Computed values

O on N's site in a stack of monoclinic HfO2(001) between TiN(111) electrodes, 3.5 Å inside the electrode from interface 1, at a site bonded to 6 Ti, 6.3×10¹³ per cm²
functional: hybrid DFT (HSE06)
remark: one site in one model; only its sign was checked against measurements
change in n-type Schottky barrier height, ΔSBH_n (positive with rising EWF): -0.01 eV

Cl on O's site in a stack of monoclinic ZrO2(010) between TiN(001) electrodes, at interface 1, 2.3 Å away from the last atomic plane of the electrode, bonded to 1×Ti and 2×Zr, 9.2×10¹³ cm⁻²
functional: DFT-PBEsol
remark: one site in one model; includes another atom's leaving its site; the oxide holds a little charge at the Fermi level; only its sign was checked against measurements
change in n-type Schottky barrier height, ΔSBH_n (positive with rising EWF): 0.01 eV